Calculated properties

When GeP4Se8 in F-43m, No. 216 is calculated with r²SCAN+rVV10, the ρ_calc is 4.48 g/cm³, the energy relative to competing phases is 131 meV/atom and the E_coh is 3.06 eV atom⁻¹.
When Mg2Ga2SeS4 in P-3m1 is calculated with r²SCAN+rVV10, the calculated bandgap energy is 0.9 eV.
When Al72TaLa23 in P-6m2, No. 187 (NM calculation) is calculated with r2SCAN, the calculated bandgap energy is 0.0 eV.
When Au7Pd5(31-3) surface in C2/m, No. 12 is calculated with RPBE, the work function Φ is 5.1 eV.
We ran r2SCAN on Sr2PO3N in Pnma, No. 62 and found that its average volume per atom is 14 Å³/atom.
When Ga10Ge2O19 in P1, No. 1 is calculated with DD-r²SCANH with spin-orbit coupling, the DD-r²SCANH direct–fundamental gap difference E_g,dir − E_g is 0.00 eV.
We ran r2SCAN on the (301) surface of LuPt8 in I4/mmm and found that its surface energy σ is 1.7 J/m2.
We ran r2SCAN on Ce3GaC in Pm-3m and found that its magnetization M is 0.5 μB per atom.
When orthorhombic zinc tin nitride in Pna21, No. 33 is calculated with r²SCAN+rVV10, the bulk modulus B_0 is 155 GPa.
We ran r2SCAN on the (001) surface of Al4SiO8 in C2/m and found that its surface energy σ is 1.2 J/m2.
In the lab, CdMoTeO6 (P-421m) shows a band gap of 3.59 eV (tetragonal). We ran r²SCAN+rVV10 on CdMoTeO6 (cadmium telluromolybdate) in P-421m, No. 113 and found that its calculated bandgap energy is 3.5 eV.
When the (101) facet of Cd3SiO5 (cadmium oxyorthosilicate) in P4/nmm, No. 129 is calculated with r²SCAN+rVV10 (remark: may be polar), the surface energy σ is 1.7 J/m2.